DFT results

GGA-PBEsol predicts that cubic CdZn3Se4 (P-43m, no. 215) (+1.6% biaxial strain parallel to (001)) has a volume of 24.0 Å³/atom.